Calculated properties

Within r²SCAN+rVV10, O substituting for N (site 3 of 5) in Hf3Nb4C2N5 (space group P1) (1 in 10) is found to have a substitution energy of -1.56 eV.

Within GAM, Ca2RhIn3 (space group P63/mmc) is found to have a calculated electronic band gap of 0.00 eV.

the La3Sb(111) surface (space group Pm-3m) (8.5 Å film) was studied in HISS (remark: doubtful: it includes the strain energy of another functional's geometry), where its surface energy σ equals 0.77 J/m².

Oxygen on the fluorine site in a sheet of CuF3 (1 in 24) was studied in r2SCAN, where its substitution energy equals 2.72 eV.

Within LDA, the YTi6Sn4(10-11) surface (space group R-3m) (14.5 Å film) is found to have a N(E) within ~0.2 eV of EF of 1.305 states/eV per atom.

CaPtPdGa2 (space group P4/nmm) was studied in AM05, where its N(E) within ~0.4 eV of EF equals 0.478 states/eV per atom.

Within PBEsol, VPdNi4 (space group F-43m) is found to have a lattice constant a of 6.506 angstrom.

Ge substituting for Pb (site 4 of 4) in Pb4Sn2S3Se3 (space group P1) (1 in 8) was studied in PET-OMAD-S (machine-learned potential), where its substitution energy equals 0.70 eV.

Germanium on the gallium site (12-fold site) in ZrIrGa5 (space group P4/mmm) (1 in 20) was studied in optB88-vdW (remark: doubtful: it includes the strain energy of another functional's geometry), where its substitution energy equals 0.62 eV.

LiTl2TiCl6 (space group P-3m1) was studied in r2SCAN, where its E_f equals -1.69 eV atom⁻¹.

Within PBEsol+DMFT, vanadium at a substitutional site in fcc Cu (6.25% V) is found to have a maximum dynamically screened moment of a d shell in the paramagnetic state of 2.746 μ_B and a largest instantaneous d-electron local moment of 3.098 μ_B.

Ruthenium on the strontium site in scheelite-type SrMoO4 (space group I41/a) (1 in 4) was studied in PBEsol, where its lattice constant a equals 5.320 angstrom, its unit cell dimension c equals 11.51 angstrom, its average bond length at the dopant site (8 nearest neighbors) equals 2.422 angstrom and its ΔV/V (per-atom volumes) equals -5.472 %.

Within MS-PBEl, the FrNaH2(100) surface (space group P4/nmm) (18.0 Å film) (remark: doubtful: it includes the strain energy of another functional's geometry) is found to have a surface energy σ of 0.17 J/m².

Within r2SCAN, the (10-10) surface of Ni3Au2CuSn6 (space group P-31m) (6.1 Å film) is found to have a surface energy σ of 1.01 J/m².

Within mBEEF, a neutral As vacancy (site 2 of 3) in In8As7Sb (space group I-42m) (32-atom cell, from the pure elements) (remark: doubtful: it includes the strain energy of another functional's geometry) is found to have a formation enthalpy of 2.83 eV.

wurtzite ZnSe was studied in HSE06, where its lattice constant a equals 4.026 angstrom and its unit cell dimension c equals 6.605 angstrom. In the lab, it shows a = 3.996 Å (wurtzite, 298 K).

the IrF4(010) surface (space group Fdd2) (9.5 Å film) was studied in PBEsol, where its ionisation energy equals 7.31 eV.

Within PET-MAD-S 1.6 (machine-learned potential), a neutral Pd vacancy (site 3 of 3) in La2Pd4As3P (space group P-4m2) (40-atom cell, from the pure elements) is found to have a formation enthalpy of 1.30 eV.

the TeO2(010) surface (space group Fdd2) (7.9 Å film) was studied in PBEsol+D3(BJ), where its calculated electronic band gap equals 3.34 eV. In experiments on bulk TeO2 (amorphous), the optical gap is 3.44 eV.

A neutral molybdenum vacancy (14-fold site) in Ti2TaMo6 (space group C2/m) (27-atom cell) was studied in HSE06, where its N(E) within ~0.4 eV of EF equals 0.755 states/eV per atom.

the TiNiGe2(100) surface (space group P4/nmm) (11.0 Å film) was studied in PBEsol, where its N(E) within ~0.2 eV of EF equals 0.801 states/eV per atom.

LiBaSr3Bi3O12 (space group R-3m) was studied in r2SCAN, where its electron band mass equals 0.33 m_0.

A neutral nickel vacancy (4-fold site) in Ca2Ni3GaGe4 (space group P-4m2) (30-atom cell) was studied in LDA, where its N(E) within ~0.4 eV of EF equals 0.441 states/eV per atom.

Cadmium on the magnesium site in MgTiGa2 (space group P4/mmm) (1 in 8) was studied in optB88-vdW (remark: doubtful: it includes the strain energy of another functional's geometry), where its substitution energy equals 0.40 eV.

the Tl2PtCl5Br(100) surface (space group I4mm) (6.9 Å film) was studied in r2SCAN, where its ionisation energy equals 7.15 eV.

Within r²SCAN+D4, the (010) surface of CdZn2Se3 (space group Cc) (6.1 Å film) is found to have an ionisation energy of 5.80 eV.

Within MACE-MPA-0 (machine-learned potential), aluminum on the nickel site in NiB (space group Cmcm) (1 in 12) is found to have a substitution energy of 1.08 eV.

HfTa4Nb2C7 (space group C2/m) was studied in r2SCAN, where its lattice constant a equals 13.85 angstrom, its lattice parameter b equals 3.173 angstrom and its unit cell dimension c equals 7.783 angstrom.

Si substituting for B in Eu3B2O6 (space group R-3c) (1 in 8) was studied in PBEsol, where its calculated largest gap near EF equals 0.567 eV and its calculated energy of the lowest unoccupied state relative to the highest occupied state equals 0.000 eV.

Within PBEsol, the LaCr2P2(101) surface (space group I4/mmm) (3.6 Å film) is found to have a N(E) within ~0.2 eV of EF of 0.901 states/eV per atom, a spin polarization near the Fermi level of 3.85 % and a largest single-site spin moment (m_max) of 0.176 μ_B.

Within HSE06, titanium on the vanadium site (site 1 of 2) in VSb2Se4 (space group P-1) (1 in 4) is found to have a N(E) within ~0.4 eV of EF of 0.033 states/eV per atom, a spin polarization near the Fermi level of 67.88 %, a net spin magnetic moment per cell of 11 μ_B and a largest single-site spin moment (m_max) of 2.695 μ_B.

Sn2MgO3 (space group Pmn21) was studied in mBJ, where its median photon energy of the optical transitions equals 4.561 eV.